Calculated properties

Ti at the Σ11 (332) symmetric tilt grain boundary about [1-10] in bcc Mo, 1 solute atom per 0.93 nm² by RPBE (remark: the same calculation in r2SCAN missed its lab check) => ΔE_seg for the most stable segregation site, bulk Mo substitutional reference (negative = attractive) 0.09 eV